Simulation summary

When monoclinic TaS3 (300 K) is calculated with r2SCAN+rVV10, the wavenumber below which vibrational modes carry 50% of the heat current is 52 1/cm and the wavenumber below which vibrational modes carry 90% of the heat current is 127 1/cm.
When Sr3Al3TaSi2O14 (P321) is calculated with DFT (r2SCAN), the average self-force constant of Sr is 112 N/m, the average self-force constant of Al is 422 N/m, the average self-force constant of Ta is 534 N/m, the average self-force constant of Si is 757 N/m and the average self-force constant of O is 288 N/m.
When La1 Rh3 (R-3m, rhombohedral) is calculated with DFT (r2SCAN), the electrical resistivity at 300 K is 92.0 μΩ·cm.
When Ag1 F12 Nb2 (P-1, triclinic) is calculated with r2SCAN+rVV10 and HSE06, the electronic contribution to the dielectric constant is 2.44, the ionic permittivity is 3.83, the refractive index is 1.56, the linear birefringence is 0.086, the reflectivity below the band gap is 0.048 and the high-frequency polarizability α_∞ is 16.2 Å³ per formula unit.